orthorhombic HfO₂ (space group #29), scandium substitutional on hafnium neighboring a zirconium substitutional on hafnium, charge 0, spin 1/2, about C1 symmetry, nucleus: O with 3 Hf at 2.04 to 2.16 Å, 2.74 Å from the atom with the most spin; PBEsol on HSE06 geometries (remark: the electron may be partly the host's own); ¹⁷O A_iso: -3.50 MHz; axial component of the ¹⁷O hyperfine tensor, (A∥ − A_iso)/2: -5.13 MHz; eQV_zz/h at the ¹⁷O nucleus: 2.01 MHz; integrated spin magnetization in the atom's Voronoi volume: 0.031 electrons